Computed values

[HSE06 hybrid DFT] Dy1 Li4 Sm3 Te8 [R-3m] (remark: 4f levels left out): calculated bandgap = 1.40 eV
[r2SCAN+rVV10] Fr1 Li1 Mn1 Se2 [I-4m2]: calculated bandgap = 2.34 eV